Crystal	Symmetry	Case	Method	Remark	Surface energy [J/m²]
Ag6Al	C2/m	(001) surface, 12.6 Å film	HSE	doubtful: it includes the strain energy of another functional's geometry	1.0
MoPt	Pmma	(110) surface, 8.1 Å film	GGA-PBEsol	-	3.1
AgCuAu$_{2}$Sn$_{2}$	Cmme	(010) slab, t$_{film}$ = 19.9 Å	GGA-PBEsol	-	0.8
SrLaPt$_{2}$As$_{2}$	P-3m1	(11-20) slab, t$_{film}$ = 6.4 Å	AM05	doubtful: it includes the strain energy of another functional's geometry	1.2
BaRh$_{2}$Zn	R-3m	(10-10) slab, t$_{film}$ = 7.7 Å	HISS+SOC	doubtful: it includes the strain energy of another functional's geometry	1.1
Nb$_{2}$S	P4/nmm	(100) slab, t$_{film}$ = 5.0 Å	GGA-PBEsol	-	2.1
TaNbMoP$_{3}$	Amm2	(010) slab, t$_{film}$ = 9.8 Å	GGA-PBEsol	doubtful: the cells may differ in a second way, such as a distortion that only some of them made, so their differences needn't come from the stated change	2.7
TlPO$_{3}$	P2$_{1}$/c	(001) slab, t$_{film}$ = 12.1 Å	HSE	-	0.1
Au$_{5}$Zn$_{4}$Ge	P4/mmm	(101) slab, t$_{film}$ = 12.5 Å	r²SCAN	-	0.9
Mg$_{3}$RhCu$_{2}$	P-3m1	(10-10) slab, t$_{film}$ = 7.6 Å	GGA-PBEsol	-	1.3
Rh$_{2}$Ga$_{2}$Ge	P-3m1	(10-10) slab, t$_{film}$ = 10.7 Å	N12	doubtful: it includes the strain energy of another functional's geometry	1.6
Rh$_{2}$Pd$_{13}$	P-1	(001) slab, t$_{film}$ = 7.6 Å	GGA-PBEsol	-	2.4
BaSiF$_{6}$	Fm-3m	(110) slab, t$_{film}$ = 9.0 Å	r2SCAN-L	doubtful: it includes the strain energy of another functional's geometry	0.5
Hf$_{2}$PdCu$_{2}$	P4/mbm	(100) slab, t$_{film}$ = 6.8 Å	SevenNet-0 (machine-learned potential)	-	1.7
kotulskite (PdTe)	P63/mmc	(10-10) surface, 7.2 Å film	GGA-PBEsol	-	0.5
Ti$_{3}$InAl$_{2}$	P4/mmm	(101) slab, t$_{film}$ = 8.4 Å	vdW-DF3-opt1	doubtful: it includes the strain energy of another functional's geometry	1.9
BaCaF$_{2}$	R-3m	(10-10) slab, t$_{film}$ = 5.0 Å	GGA-PBEsol	-	0.5
Pd$_{3}$Ni	I4/mmm	(100) slab, t$_{film}$ = 5.7 Å	MEAM (force field)	-	1.7
Mg$_{8}$In$_{3}$	C2/m	(100) slab, t$_{film}$ = 14.4 Å	r²SCAN	-	0.8
Ni$_{2}$Ga$_{2}$Al	P-3m1	(11-20) slab, t$_{film}$ = 8.0 Å	MACE-MPA-0 (machine-learned potential)	-	1.3
Ru$_{4}$Ir	R-3m	(10-11) slab, t$_{film}$ = 4.6 Å	r²SCAN	-	3.0
K2NiF4-type Ba$_{2}$ZrO$_{4}$	-	(100) slab, t$_{film}$ = 4.2 Å	rigid-ion Morse (force field)	-	1.2
MnPt$_{3}$Cu	Cmcm	(001) slab, t$_{film}$ = 7.7 Å	HSE12s	not the ground state; doubtful: it includes the strain energy of another functional's geometry	1.8
BaSc2S3	P-3m1	(11-20) surface, 5.7 Å film	SevenNet-0 (machine-learned potential)	-	0.6